Calculated properties

RPBE//rev-vdW-DF2 predicts that COOH on Cp-precovered Rh(211) (1.7 Cp/nm²) (1.78 nm² of surface per periodic cell) (remark: the same calculation in rev-vdW-DF2 missed its lab check on clean surfaces; the search may have missed a lower arrangement of the layer) has an E_form (ref. H2O(g), CH4(g), H2(g)) of 1.64 eV.

r2SCAN+rVV10//rev-vdW-DF2 gives AlHCp adsorbed on Al/Cu-terminated θ-CuAl2(101) (remark: the same calculation in rev-vdW-DF2 missed its lab check; some starts fell apart, so it may be short-lived) a formation energy w.r.t. Al(s) + CH4(g) + H2(g) of 5.62 eV.

r²SCAN gives the oxygen vacancy near the interface between amorphous Al2O3 and ZnO(11-20) (1.3 Å into the amorphous Al2O3 from interface 2, at a site bonded to 2 Al + 1 Zn, Fermi level at the VBM of ZnO, against O2 molecules) (remark: one site in one model; not checked against measurements) a formation energy (q = 0) of 5.57 eV.

HSE predicts that interstitial O near the interface of amorphous Hf0.5Zr0.5O2 on amorphous SiO2 (4.0 Å into the amorphous Hf0.5Zr0.5O2 from interface 1, bonded to 3 Hf + 1 O at charge +2, bonded to 1 Hf + 1 Si at charge -2, Fermi level at the VBM of amorphous Hf0.5Zr0.5O2, against O2 molecules) (remark: one site in one model; includes a wider rearrangement of the stack; not converged with the cell's size; its depth differs with its charge; not checked against measurements) has a formation energy (q = -1) of 3.11 eV and a formation energy (q = -2) of 4.06 eV.

RPBE//rev-vdW-DF2 gives C2H5 adsorbed on Ru(0001) in the presence of 1.3 preadsorbed ethylbenzene molecules per nm² (1.59 nm² cell, PhEt: ethylbenzene) (remark: the same calculation in rev-vdW-DF2 missed its lab check on clean surfaces) a formation energy referenced to gas-phase CH4 and H2 of 1.90 eV.

HSE gives V_Si close to the interface between nitrided SiO2 and the polar faces of 4H-SiC (1.3 Å into the 4H-SiC from interface 2, the C face, (000-1), of 4H-SiC against nitrided SiO2, at a site bonded to 2 C + 2 N, Fermi level at the VBM of 4H-SiC, against Si) (remark: one site in one model; not checked against measurements) a formation energy (q = -3) of 13.44 eV and a formation energy (q = -4) of 17.65 eV.

HISS gives the O interstitial near the amorphous Al2O3/bixbyite In2O3(001) interface (0.0 Å into the amorphous Al2O3 from interface 2, bonded to 2 Al + 1 O at charge +2, bonded to 4 In at charge -2, Fermi level at the VBM of bixbyite In2O3, against O2 molecules) (remark: one site in one model; the defect moves or rebonds away from this site; not checked against measurements) a formation energy (q = -2) of 7.54 eV.

rev-vdW-DF2 gives IrF2_ads on iridium (100) (remark: this method missed its lab check; some starts fell apart, so it may be short-lived) a formation energy w.r.t. Ir(s) + HF(g) + H2(g) of 0.49 eV.

RPBE//rev-vdW-DF2 predicts that SiH3 adsorbed on Si-terminated NbSi2(10-12) precovered with 6.5 Br per nm² (1.53 nm² cell) (remark: the same calculation in rev-vdW-DF2 missed its lab check on clean surfaces; the surface itself rearranges) has a formation energy referenced to gas-phase SiH4 and H2 of 0.50 eV and a change in adsorbate binding energy from the clean surface (positive = weakened, negative = strengthened) of 0.91 eV.

optB88-vdW//rev-vdW-DF2 gives Al(CH3)3Cl adsorbate on D0₂₃-type ZrAl3(110), Al termination (remark: the same calculation in rev-vdW-DF2 missed its lab check) a formation energy referenced to solid Al and gas-phase CH4, HCl and H2 of -0.69 eV.

HSE gives V_O near the SiO2/Si(110) interface (in a-SiO2 2.4 Å from interface 1, at a site bound to 2 Si, Fermi energy at the Si valence-band edge, against the isolated O2 molecule) (remark: one site in one model; not converged with the cell's size; not checked against measurements) a formation energy (q = +2) of 7.35 eV.

r²SCAN gives interstitial O near the interface of SiO2 on Si0.75Ge0.25(001) strained to Si (0.1 Å into the Si0.75Ge0.25 from interface 1, bonded to 2 Si at charge 0, bonded to 2 Si at charge -2, Fermi level at the VBM of Si0.75Ge0.25, against O2 molecules) (remark: one site in one model; not checked against measurements) a formation energy (q = 0) of -4.08 eV.

HSE predicts that an O vacancy near the interface of orthorhombic Hf0.5Zr0.5O2(100) on amorphous Al2O3 (5.8 Å into the orthorhombic Hf0.5Zr0.5O2 from interface 2, at a site bonded to 2 Hf + 1 Zr, Fermi level at the VBM of orthorhombic Hf0.5Zr0.5O2, against O2 molecules) (remark: one site in one model; not checked against measurements) has a formation energy (q = +2) of -1.37 eV, a formation energy (q = +1) of 2.36 eV and a formation energy (q = 0) of 6.49 eV.

HSE gives an N vacancy close to the SiO2/GaN interface for the two polar orientations of GaN (1.3 Å into the GaN from interface 1, the Ga face, (0001), of GaN against SiO2, at a site bonded to 4 Ga, Fermi level at the VBM of GaN, against N2 molecules) (remark: one site in one model; the defect moves or rebonds away from this site; includes a wider rearrangement of the stack; a lower state of another sort isn't counted; not converged with the cell's size; not checked against measurements) a formation energy (q = +3) of -3.39 eV.

optB88-vdW//rev-vdW-DF2 predicts that the SiH2CH3 adsorbate on the Ni/Si-terminated NiSi(111) slab with a pre-existing Si adlayer of 2.6 atoms nm⁻² (1.16 nm² of surface per periodic cell) (remark: the same calculation in rev-vdW-DF2 missed its lab check on clean surfaces) has an E_form (ref. CH4(g), SiH4(g), H2(g)) of -0.51 eV and a change in adsorbate binding energy from the clean surface (positive = weakened, negative = strengthened) of 0.24 eV.

r²SCAN gives interstitial F in amorphous InGaZnO4 of low density (5.53 g/cm³) (at a site where it rests at charge -1 as a fluoride ion, with F bonded to Ga at 2.03 Å, Zn at 2.27 Å, In at 2.58 Å, Fermi level at the conduction band minimum, against ½F2) (remark: a learned potential made the glass; not checked against measurements; one site in one model; includes a lasting rearrangement of the glass) a defect formation energy, q = -1 of -3.15 eV.

optB88-vdW//rev-vdW-DF2 gives CH3CH2O* on Mo(110) at an EtCp precoverage of 2.3 nm⁻² (1.75 nm² of surface per periodic cell) (remark: the same calculation in rev-vdW-DF2 missed its lab check on clean surfaces) an E_form (ref. CH4(g), H2O(g), H2(g)) of -0.08 eV.

optB88-vdW//rev-vdW-DF2 gives the CH2CHCH2/IrAl(110) adsorption system (Al/Ir-terminated, 5.9 Al(CH3)/nm² preadsorbed) (1.02 nm² of surface per periodic cell) (remark: the same calculation in rev-vdW-DF2 missed its lab check on clean surfaces) a formation energy referenced to gas-phase CH4 and H2 of 4.06 eV.

rev-vdW-DF2 gives Al(CH3)2/Al-terminated RuAl(100) with an O precoverage of 16.7 nm⁻² (1.07 nm² of surface per periodic cell) (remark: this method missed its lab check on clean surfaces; the surface itself rearranges; the layer rearranges into a lower form than its reference; an adsorbed state may be short-lived) a formation energy w.r.t. Al(s) + CH4(g) + H2(g) of -1.73 eV.

HSE gives Zn_Al near the a-Al2O3/a-InGa3Zn2O8 interface (0.7 Å into the amorphous Al2O3 from interface 1, at a site bonded to 6 O, Fermi level at the VBM of amorphous InGa3Zn2O8, against hcp Zn and fcc Al) (remark: one site in one model; a hybrid's energy for a metal is a doubtful reference; not checked against measurements) a formation energy (q = 0) of 6.33 eV and a formation energy (q = -1) of 6.93 eV.

optB88-vdW//rev-vdW-DF2 predicts that atomic Al adsorbed on Al-terminated Ni2Al3(10-11) (remark: the same calculation in rev-vdW-DF2 missed its lab check) has a formation energy against Al(s) of -0.17 eV.

HISS predicts that interstitial-type In defect near the boundary of non-crystalline HfO2 on non-crystalline InGaZn4O7 (2.7 Å into the amorphous HfO2 from interface 1, bonded to 5 O at charge +3, bonded to 2 Hf + 3 O at charge +1, Fermi level at the VBM of amorphous InGaZn4O7, against tetragonal In) (remark: one site in one model; a hybrid's energy for a metal is a doubtful reference; not checked against measurements) has a formation energy (q = +1) of -1.77 eV.

HISS gives V_Si near the interface of HfO2/SiO2 on Si(110) (0.6 Å into the Si from interface 4, the lower (110) face of Si against SiO2, at a site bonded to 1 O + 3 Si, Fermi level at the VBM of Si, against Si) (remark: one site in one model; includes a wider rearrangement of the stack; not converged with the cell's size; not checked against measurements) a formation energy (q = +2) of 2.64 eV and a formation energy (q = +1) of 3.05 eV.

HSE gives interstitial F in non-crystalline Ga-Zn oxide of metal ratio Ga:Zn = 1:1 (mean over 4 sites with 3 Zn around the defect's anion, Fermi level at the conduction band minimum, against ½F2) (remark: a learned potential made the glass; not checked against measurements) a defect formation energy, q = -1 of -3.67 eV.

HSE gives interstitial O near the Al2O3/Ga-terminated GaAs(001) interface (8.1 Å into the GaAs from interface 2, the lower cation-terminated (001) face of GaAs against Al2O3, bonded to 1 As + 1 Ga at charge 0, bonded to 4 Ga at charge -2, Fermi level at the VBM of GaAs, against O2 molecules) (remark: one site in one model; not checked against measurements) a formation energy (q = 0) of -0.79 eV, a formation energy (q = -1) of 1.43 eV and a formation energy (q = -2) of 1.64 eV.

HSE gives self-trapped holes (a peroxide at charge +2) in amorphous Ga-Zn oxide (Ga:Zn = 1:2) (average for sites at the top of the valence band, Fermi energy at the bottom of the conduction band, relative to the film without the defect) (remark: a learned potential made the glass; not checked against measurements, and a related check on crystals missed) a defect formation energy, q = +2 of 4.33 eV.

RPBE//rev-vdW-DF2 gives Ni(CH3CH(CH3)NC(CH3)NC(CH3)CH3)(iPr-amd) adsorbed on Al-terminated NiAl(100) (iPr-amd: N,N'-diisopropylacetamidinate) (remark: the same calculation in rev-vdW-DF2 missed its lab check) a formation energy referenced to solid Ni and gas-phase CH4, NH3 and H2 of 16.79 eV.

rev-vdW-DF2 predicts that SiH3SiHSiH3 adsorbed on Si-terminated TaSi2(10-12) precovered with 7.9 CH3 per nm² (1.53 nm² cell) (remark: this method missed its lab check on clean surfaces; the surface itself rearranges; the layer rearranges into a higher form than its reference, and a lower one may exist; an adsorbed state may be short-lived; the layer has a lower arrangement that the search missed) has a formation energy referenced to gas-phase SiH4 and H2 of 0.11 eV.

r2SCAN+rVV10//rev-vdW-DF2 gives SiH2I adsorbed on Ni-terminated δ-Ni2Si(100) (axes b < a < c) precovered with 5.7 I per nm² (1.05 nm² of surface per periodic cell) (remark: the same calculation in rev-vdW-DF2 missed its lab check on clean surfaces; an adsorbed state may be short-lived) an E_form (ref. SiH4(g), HI(g), H2(g)) of -1.72 eV.

HISS predicts that interstitial O near the interface of HfO2 on GaN(0001) (4.4 Å into the amorphous HfO2 from interface 2, the N face, (000-1), of GaN against HfO2, bonded to 3 Hf + 1 O at charge 0, bonded to 4 Hf at charge -2, Fermi level at the VBM of GaN, against O2 molecules) (remark: one site in one model; includes a wider rearrangement of the stack; not converged with the cell's size; not checked against measurements) has a formation energy (q = 0) of 0.32 eV.

rev-vdW-DF2 gives the CH3CCCCH2/RhAl(110) adsorption system (Al/Rh-terminated, 4.9 AlCl/nm² preadsorbed) (1.01 nm² of surface per periodic cell) (remark: this method missed its lab check on clean surfaces; an adsorbed state may be short-lived) a formation energy referenced to gas-phase CH4 and H2 of 6.68 eV and a change in adsorbate binding energy from the clean surface (positive = weakened, negative = strengthened) of 0.85 eV.

HSE predicts that the As_Al defect near the Al2O3/In0.5Ga0.5As(001) interface with cation termination (1.5 Å into the amorphous Al2O3 from interface 1, the upper cation-terminated (001) face of In0.5Ga0.5As against Al2O3, at a site bonded to 4 O, Fermi level at the VBM of In0.5Ga0.5As, against grey As and fcc Al) (remark: one site in one model; includes a wider rearrangement of the stack; not converged with the cell's size; a hybrid's energy for a metal is a doubtful reference; not checked against measurements) has a formation energy (q = -2) of 7.07 eV.